Calculated properties

r²SCAN on r²SCAN+rVV10 geometries gives an aluminum vacancy located in the (10-10) 180° domain wall of wurtzite-structure AlN (zigzag inversion domain boundary (IDB*), charge state q = -3, one defect per 185 Å² of wall, planar wall motion) (remark: not checked against measurements) a domain-wall propagation barrier in the absence of the defect, at equal wall area of 6.017 eV.
PBEsol on r²SCAN+rVV10 geometries gives a proton bound to oxygen at the 180-degree domain wall on (010) in polar orthorhombic (Pca21) ZrO$_{2}$ (Pbca-type wall (tetragonal X$_{2}$⁻ mode changes sign, polar layers in register), net charge +1, defect at fractional position (0.25, 0.25, 0.25) of the nonpolar parent, O site with CN = 4, wall area 54 Å² per defect, wall migration by the shift-across path (O crosses the cation plane)) (remark: not checked against measurements) a domain-wall propagation barrier in the absence of the defect, at equal wall area of 0.650 eV.
HSE06 on r²SCAN+rVV10 geometries predicts that La in place of Hf paired with a vacancy of O at the 180° domain wall on (010) in polar orthorhombic (Pca21) Hf0.5Zr0.5O2 (with the tetragonal pattern reversed and the polar layers in register, which is locally Pbca, cations ordered in planes that alternate along c, charge +1, defect at (0, 0, 0) and (0.25, -0.25, -0.25) of the non-polar parent's cell, 3-fold O site, one defect per 53 Å² of wall, wall moving with oxygen crossing the cation plane) (remark: not checked against measurements) has a domain-wall propagation barrier in the absence of the defect, at equal wall area of 0.849 eV.
HSE06 on r²SCAN+rVV10 geometries predicts that N-doped 180° (010) domain wall (N on the O site) in the polar orthorhombic Pca2_1 phase of HfO$_{2}$ (DW type: tetragonal pattern conserved with no polar-layer offset, charge: -1, defect position in nonpolar parent cell: (0.25, 0.75, 0.25), site: 3-fold O, DW area per defect: 106 Å², DW motion: O stays in its cation tetrahedron) (remark: not checked against measurements) has a domain-wall propagation barrier in the absence of the defect, at equal wall area of 0.504 eV.
r²SCAN on r²SCAN+rVV10 geometries predicts that Gd-doped 180° (010) domain wall (Gd on the Hf site) in the polar orthorhombic Pca2_1 phase of HfO$_{2}$ (same tetragonal distortion in both domains, no polar-layer offset, q = -1, defect at nonpolar parent coordinates (0, 0, 0), 53 Å² of DW per defect, DW motion without O leaving its cation tetrahedron) (remark: not checked against measurements) has a domain-wall propagation barrier in the absence of the defect, at equal wall area of 0.282 eV.
LDA on r²SCAN+rVV10 geometries gives a vacancy on the O sublattice at the 180° ferroelectric domain wall on (100) in polar orthorhombic (Pca2₁) Hf$_{0.5}$Zr$_{0.5}$O$_{2}$ (for a defect in the 0 charge state on the 4-fold oxygen site at (0.25, 0.25, 0.25) of the nonpolar parent cell, one per 51 Å² of wall, cation layers alternating along c, tetragonal distortion unreversed, polar layers in registry, wall advancing without O leaving its cation tetrahedron) (remark: not checked against measurements; depends on the cell's width) a domain-wall propagation barrier in the absence of the defect, at equal wall area of 0.293 eV.
r²SCAN on r²SCAN+rVV10 geometries gives a vacancy of O at the 180° domain wall on (010) in polar orthorhombic (Pca21) HfO2 (with the tetragonal pattern reversed and the polar layers in register, which is locally Pbca, charge +2, defect at (0.25, 0.25, 0.25) of the non-polar parent's cell, 4-fold O site, one defect per 53 Å² of wall, wall moving with oxygen staying in its cation tetrahedron) (remark: not checked against measurements) a domain-wall propagation barrier in the absence of the defect, at equal wall area of 2.063 eV.
HSE06 on r²SCAN+rVV10 geometries gives Sc in place of Ga paired with a vacancy of N at the 180° domain wall on (21-30) in wurtzite GaN (an IDB* with a kink every 2½ cells, whose step moves those kinks, charge +1, defect at (0.333, 0.667, 0) and (-0.333, 0.333, 0) of the non-polar parent's cell, one defect per 87 Å² of wall) (remark: not checked against measurements) a domain-wall propagation barrier in the absence of the defect, at equal wall area of 1.137 eV.
r²SCAN+rVV10 predicts that a vacancy of O at the 180° domain wall on (100) in tetragonal PbTiO3 (with a and b clamped to SrTiO3, charge +2, defect at (0, 0.5, 0.5) of the non-polar parent's cell, one defect per 65 Å² of wall, wall moving held flat) (remark: not checked against measurements) has a domain-wall propagation barrier in the absence of the defect, at equal wall area of 0.317 eV.
LDA on r²SCAN+rVV10 geometries gives N-doped 180° (100) domain wall (N on the O site) in the polar orthorhombic Pca2_1 phase of ZrO$_{2}$ (DW type: tetragonal pattern conserved with no polar-layer offset, charge: -1, defect position in nonpolar parent cell: (0.25, 0.75, 0.25), site: 3-fold O, DW area per defect: 51 Å², DW motion: O stays in its cation tetrahedron) (remark: not checked against measurements; depends on the cell's width) a domain-wall propagation barrier in the absence of the defect, at equal wall area of 0.186 eV.
r²SCAN on r²SCAN+rVV10 geometries gives Y on the Zr sublattice paired with a missing O atom at the 180° ferroelectric domain wall on (010) in polar orthorhombic (Pca2₁) ZrO$_{2}$ (wall propagation by O passage through the cation plane, tetragonal mode flipped with zero polar-layer shift (local Pbca stacking), total defect charge +1, sites (0, 0, 0) and (-0.25, -0.25, -0.25) of the nonpolar prototype cell, 3-fold O site, areal pair density 1/(54 Å²)) (remark: not checked against measurements) a domain-wall propagation barrier in the absence of the defect, at equal wall area of 0.688 eV.
r²SCAN on r²SCAN+rVV10 geometries gives F-doped 180° (010) domain wall (F on the O site) in the polar orthorhombic Pca2_1 phase of HfO$_{2}$ (DW type: tetragonal pattern conserved with no polar-layer offset, charge: +1, defect position in nonpolar parent cell: (0.25, 0.25, 0.25), site: 4-fold O, DW area per defect: 53 Å², DW motion: O stays in its cation tetrahedron) (remark: not checked against measurements) a domain-wall propagation barrier in the absence of the defect, at equal wall area of 0.282 eV.